First-principles data

## CoNi3Ge4 in Pm
PBEsol results
mean E_vac for a set of vacancies: 1.62 eV

## Nb3Ge2(10-10) surface in P63/mcm
r2SCAN results
γ_surf: 1.97 J/m2

## ScMg2Rh3 in P-3m1
r2SCAN results
atomic volume: 15.3 A^3/atom

## Hg2CdSeS2 in I-4m2
the study of doping limits (r2SCAN+rVV10, against HSE06's band edges) results
p-type Fermi level limit above E_v: 0.04 eV
n-type dopability limit below the conduction-band minimum (CBM): -0.74 eV
lower of the n-type and p-type doping limits: -0.74 eV

## GeSiTe3 in P21/c
r2SCAN results
compression modulus: 11 GPa

## CaSiTeO6 in P312
HSE06 results
theoretical band gap: 5.47 eV

## Sc3OsC4 in Immm, (100) surface
r2SCAN+rVV10 results
WF: 3.71 eV

## FeIr in Pm-3m
r2SCAN results
compression modulus: 258 GPa

## WGa15Ge4Sb8Te4 in Cm
HSE06 results
theoretical band gap: 0.37 eV

## monoclinic Rb2MoO4
r2SCAN+rVV10 results
heat of formation: -2.30 eV per atom
lab value: formation enthalpy = -1493.7 kJ/mol

## LiGaSe2(010) surface in Pna21
r2SCAN results
ionization energy: 6.31 eV

## Pb4SnTeS4 in R3m
the study of doping limits (r2SCAN, against HSE06's band edges) results
n-type dopability limit below the conduction-band minimum (CBM): 0.159 eV
p-type Fermi level limit above E_v: -0.03 eV

## Pr4SbTe3 in I4/mmm
r2SCAN+rVV10 results
remark: 4f levels left out
theoretical band gap: 0.00 eV

## BiPtS(201) surface in P213
r2SCAN results
γ_surf: 0.54 J/m2

## Rb2HfF6 in P-3m1
r2SCAN results
total magnetic moment per atom: 0.00 μB per atom

## Ta7Nb8IrC16 in P-1, (01-3) surface
r2SCAN results
WF: 3.81 eV